Calculations on the conversion of surface-bound RuCl2(CO)3 and AlH3 into surface-bound RuCl(CO)3 and AlH3Cl on Ru(0001) with harmonic transition-state theory on RPBE//rev-vdW-DF2 (remark: the saddle has no imaginary mode on a rigid slab; the saddle is mainly another motion than the bond's breaking) yield a 200 °C forward rate constant per site at unit coverages, log10(k/s⁻¹) of 6.2, a 300 °C forward rate constant per site at unit coverages, log10(k/s⁻¹) of 7.3, a 400 °C forward rate constant per site at unit coverages, log10(k/s⁻¹) of 8.0 and a log10 of the site-normalized backward rate constant in s⁻¹ at unit coverages, 300 °C of -3.0.
Calculations on the reaction Cu(acac)* + H* → Cu* + Hacac* on Al-terminated θ-CuAl2(001) (Hacac: acetylacetone (enol), acac: acetylacetonate) with harmonic transition-state theory on rev-vdW-DF2 (remark: this method missed its lab check on barriers; the surface itself rearranges) yield a 200 °C forward rate constant per site at unit coverages, log10(k/s⁻¹) of -0.1, a 300 °C forward rate constant per site at unit coverages, log10(k/s⁻¹) of 2.3, a 400 °C forward rate constant per site at unit coverages, log10(k/s⁻¹) of 3.9 and a log10 of the site-normalized backward rate constant in s⁻¹ at unit coverages, 300 °C of 8.7.
Calculations on the reaction MoH2(Cp)* → MoH(Cp)* + H* on Mo(110) with harmonic transition-state theory on rev-vdW-DF2 (remark: this method missed its lab check on barriers) yield a log10 k_fwd (s⁻¹) at 200 °C of 9.8, a log10 k_fwd (s⁻¹) at 300 °C of 10.4, a log10 k_fwd (s⁻¹) at 400 °C of 10.9 and a log10 of the site-normalized backward rate constant in s⁻¹ at unit coverages, 300 °C of 8.5.
With harmonic transition-state theory on RPBE//rev-vdW-DF2, we obtain for the surface reaction CH3CH(CH3)NCHCHNC(CH)CH3_ads → CH3CH(CH3)NCCHNC(CH)CH3_ads + H_ads on CoAl(110), Al/Co termination (remark: the program warned about an electronic state) a log10 k_fwd (s⁻¹) at 200 °C of 6.5, a log10 k_fwd (s⁻¹) at 300 °C of 7.7, a log10 k_fwd (s⁻¹) at 400 °C of 8.5 and a log10 of the site-normalized backward rate constant in s⁻¹ at unit coverages, 300 °C of 2.4.
Calculations on the elementary step *SiCl2F2 → *SiClF2 + *Cl on the Si/Ti-terminated (131) facet of TiSi2 (C54 structure, a < b < c) with harmonic transition-state theory on rev-vdW-DF2 (remark: this method missed its lab check on barriers) yield a log10 k_fwd (s⁻¹) at 200 °C of 11.0, a log10 k_fwd (s⁻¹) at 300 °C of 11.3, a log10 k_fwd (s⁻¹) at 400 °C of 11.4, a log10 of the site-normalized backward rate constant in s⁻¹ at unit coverages, 300 °C of -8.9 and a log10 of the fraction of gas-phase collisions with the surface that lead to reaction at 300 °C of -0.2.
With harmonic transition-state theory on RPBE//rev-vdW-DF2, we obtain for the conversion of Ta(NH2)Br3* to Ta(HBr)(NH)Br2* on N-terminated ε-TaN(10-11) (remark: only an estimate, as no saddle converged) a log10 k_fwd (s⁻¹) at 200 °C of -2.6, a log10 k_fwd (s⁻¹) at 300 °C of 0.2, a log10 k_fwd (s⁻¹) at 400 °C of 2.2 and a log10(k_−1/s⁻¹), reverse step, T = 300 °C of 5.8.
With harmonic transition-state theory on rev-vdW-DF2, we obtain for the reaction Zr(N(CH3)2)4* + H* → Zr(N(CH3)2)3* + HN(CH3)2* on Si-terminated ZrSi2(021) (axes c < a < b) (remark: this method missed its lab check on barriers; the saddle is only one stage's, and another may be higher; a much lower path may exist; DFT didn't follow the whole path) a 200 °C forward rate constant per site at unit coverages, log10(k/s⁻¹) of -0.4, a 300 °C forward rate constant per site at unit coverages, log10(k/s⁻¹) of 2.2, a 400 °C forward rate constant per site at unit coverages, log10(k/s⁻¹) of 4.0 and a log10 of the site-normalized backward rate constant in s⁻¹ at unit coverages, 300 °C of 1.5.
With harmonic transition-state theory on rev-vdW-DF2, we obtain for the reaction Ir(acac)* + H* → Ir* + Hacac* on Si-terminated IrSi(011) (axes b < a < c) (Hacac: acetylacetone (enol), acac: acetylacetonate) (remark: this method missed its lab check on barriers) a 200 °C forward rate constant per site at unit coverages, log10(k/s⁻¹) of -2.3, a 300 °C forward rate constant per site at unit coverages, log10(k/s⁻¹) of 0.4, a 400 °C forward rate constant per site at unit coverages, log10(k/s⁻¹) of 2.3 and a log10 of the site-normalized backward rate constant in s⁻¹ at unit coverages, 300 °C of 7.5.